With r2SCAN+rVV10, we obtain for a shorted capacitor of polar (Pca21) Hf0.5Zr0.5O2 (001) between Ti-ended TiN(111) electrodes (8 cation planes thick, ordered alloy, rock-salt TiN strained to fit the film, abrupt single-domain model, polarization counted from cubic fluorite, with 1/2 N added for each outermost cation at its top interface, polarized toward the top interface, at the interface that the polarization points away from) (remark: not checked against measurements) an areal density of contacts from the film's Hf to the electrode's Ti of 12.6 per nm², a shortest length of contacts from the film's Hf to the electrode's Ti of 2.92 Å and a mean length of contacts from the film's Hf to the electrode's Ti of 3.39 Å.
Calculations on a shorted capacitor of polar (Pca21) Hf0.5Zr0.5O2 (001) between C-ended TiC(111) electrodes (8 cation planes thick, ordered alloy, rock-salt TiC strained to fit the film, single domain, polarization counted from cubic fluorite, at the interface that the polarization points toward) with r2SCAN+rVV10 (remark: not checked against measurements; an electrode reconstructed; an interface reacted; the film reconstructed here) yield an areal density of contacts from the film's Hf to the electrode's Ti of 10.1 per nm², a shortest length of contacts from the film's Hf to the electrode's Ti of 3.33 Å and a mean length of contacts from the film's Hf to the electrode's Ti of 3.58 Å.